Calculated properties

crystal & symmetry & case & theory & vacuum work function [eV] \\
\hline
Mn$_{2}$GeC(10$\bar{1}$2) slab & #194 & - & DFT-r2SCAN & 4.12 \\
Ni6CuGa & P4/mmm & (113) surface & DFT-r2SCAN & 4.77 \\
MnTh$_{2}$N$_{3}$(0 0 1) slab & #71 & - & DFT-PBEsol & 2.03 \\
Zr$_{2}$IrPd$_{5}$(1 1 1) slab & #123 & - & DFT-r2SCAN & 4.41 \\
MnRhGa & P3m1 & (11-20) surface & DFT-r2SCAN & 4.56 \\
Mg$_{3}$Co$_{2}$Ru(1 1 1) slab & #227 & - & DFT-r2SCAN & 3.64 \\
Cs$_{2}$KAs(1 0 0) slab & #216 & - & DFT-r2SCAN & 1.56 \\
Ca$_{2}$MnAlSi$_{2}$(10$\bar{1}$2) slab & #164 & - & DFT-r2SCAN & 3.11 \\
Li$_{2}$GaGe(01$\bar{1}$2) slab & #164 & - & DFT-PBEsol & 3.40 \\
Ti5FeSb3 & P63/mcm & (11-20) surface & DFT-r2SCAN & 4.17 \\
CeCoB$_{4}$(2 2 1) slab & #65 & - & DFT-r2SCAN & 3.40 \\
Sr$_{2}$ScCrAsO$_{3}$(1 0 1) slab & #129 & - & DFT-r2SCAN & 3.20 \\